DFT results

diamond (carbon), As–As defect pair (As(C)–As(C)) by hybrid DFT (HSE06) (remark: As_C–As_C(0) is lower with its parts further apart) -> magnetic moment (q = 0) 0 μB
diamond-cubic germanium [Fd-3m], vacancy–vacancy defect pair (v(Ge)–v(Ge)) by hybrid DFT (HSE06) (remark: another spin is within 0.1 eV) -> magnetic moment (q = -2) 2 μB